DFT results

Nb2Hf2N3 (I4/mmm, #139); DFT (LDA); density of states within about 0.2 eV of the Fermi level 0.441 states/eV per atom
NaHSe (sodium hydroselenide) (I4mm, #107); vdW-DF2 (remark: doubtful); hole mass (harmonic mean over directions) 1.173 m_e
AlVO4 (aluminum orthovanadate) (C2/m, #12); WC; volume 10.7 Å³ per atom
scheelite-type BaWO4 (I41/a), -3% biaxial strain in the (001) plane; DFT-PBEsol; static permittivity 9.7 [lab value: unstrained BaWO4 (scheelite, I41/a): static permittivity 8.1 (ceramic, microwave frequency)]
Ru2Si (I4/mmm, #139), same cell size and shape as Pt2Si; HISS; density of states within about 0.2 eV of the Fermi level 0.813 states/eV per atom; mean Fermi velocity 5.835 10⁵ m/s
GaYN2 (P2/m, #10); PET-MAD-S 1.6 (machine-learned potential); bulk modulus 175 GPa
LiHF (C2/m, #12); DFT-r2SCAN; computed smallest direct gap 7.991 eV
PtZn3Ti8 (C2/m, #12); DFT-r2SCAN; volume 16.0 Å³ per atom
Nb3Zr3N4 (R32, #155); r2SCAN+SOC; density of states within about 0.2 eV of the Fermi level 0.491 states/eV per atom
Lu3K3SeS5 (P31m, #157); r2SCAN+D3(BJ); volume 25.1 Å³ per atom
HgCdMg2Se4 (I-4, #82); SevenNet-0 (machine-learned potential) (remark: without LO-TO splitting); top optical phonon 260 cm⁻¹
ZrV2C2 (Immm); DFT-PBEsol; energy of formation -0.71 eV per atom
CuAg2Ni3O6 (C2/m); DFT-PBEsol; volume 10.1 Å³ per atom
HfTiTe4 (P2/m); DFT (LDA) (remark: doubtful: it includes the strain energy of another functional's geometry); energy of formation -0.73 eV per atom
Ba3MgO (Pm-3m), +1% biaxial strain in the (001) plane; DFT-PBEsol; density of states within about 0.2 eV of the Fermi level 1.002 states/eV per atom; energy relative to the unstrained cell 0.490 meV/atom; mean in-plane stress, positive in tension 0.258 GPa
Sn3AgBa (I4mm, #107); r2SCAN+rVV10; density of states within about 0.2 eV of the Fermi level 0.238 states/eV per atom